Simulation summary

amorphous InGaO_x (In/Ga = 1/5), Ga atom (neighbours O at 1.84, 1.85, 1.88 and 1.89 Å; nearest metal In at 3.18 Å; 4.6 Å from the defect) at an O vacancy with one H 2.1 Å away (charge 0; as H on metal; the missing O was bonded to 3 Ga; the metals nearest to the vacant site are Ga at 1.7 Å, Ga at 2.2 Å, Ga at 2.4 Å, Ga at 3.2 Å and Ga at 3.4 Å) by HSE06 on r²SCAN geometries (remark: not checked against measurements; a learned potential made the glass; this method's Ga and In couplings were 30 to 70% too small in two measured radicals; the isotropic part lacks core polarization; this form is never the stable one in HSE06) -> Fermi contact term of the ⁶⁹Ga nucleus 49.7 MHz, smallest-magnitude principal value of the ⁶⁹Ga hyperfine tensor 47.5 MHz, ⁶⁹Ga hyperfine principal value (intermediate in magnitude) 48.2 MHz, ⁶⁹Ga HFC tensor principal value of greatest magnitude 53.5 MHz
amorphous Ga2O3, Ga atom (neighbours O at 1.86, 1.88, 1.88 and 1.90 Å; nearest metal Ga at 2.89 Å; 4.12 Å from the defect) at an O vacancy with one H 2.1 Å away (charge 0; as H on metal; the missing O was bonded to 2 Ga; the metals nearest to the vacant site are Ga at 1.2 Å, Ga at 2.2 Å, Ga at 3.2 Å, Ga at 3.5 Å and Ga at 3.5 Å) by HSE06 on r²SCAN geometries (remark: not checked against measurements; a learned potential made the glass; this method's Ga and In couplings were 30 to 70% too small in two measured radicals; the isotropic part lacks core polarization; this form is never the stable one in HSE06) -> Fermi contact term of the ⁶⁹Ga nucleus 86.0 MHz, smallest-magnitude principal value of the ⁶⁹Ga hyperfine tensor 83.0 MHz, ⁶⁹Ga hyperfine principal value (intermediate in magnitude) 83.0 MHz, ⁶⁹Ga HFC tensor principal value of greatest magnitude 91.0 MHz
amorphous Ga-Zn oxide (Ga:Zn = 5:1), Ga atom (neighbours O at 1.85, 1.89, 1.92, 1.93 and 2.14 Å; nearest metal Ga at 2.90 Å; 6.91 Å from the defect) at an O vacancy holding one H (charge 0; as H on metal; the missing O was bonded to 2 Ga and 1 Zn; nearest metals Ga at 1.6 Å, Zn at 2.1 Å, Ga at 2.8 Å, Ga at 3.1 Å and Ga at 3.2 Å) by HSE06 on r²SCAN geometries (remark: not checked against measurements; a learned potential made the glass; this method's Ga and In couplings were 30 to 70% too small in two measured radicals; the isotropic part lacks core polarization; this form is never the stable one in HSE06) -> Fermi contact term of the ⁶⁹Ga nucleus 93.0 MHz, smallest-magnitude principal value of the ⁶⁹Ga hyperfine tensor 90.0 MHz, ⁶⁹Ga hyperfine principal value (intermediate in magnitude) 91.0 MHz, ⁶⁹Ga HFC tensor principal value of greatest magnitude 99.0 MHz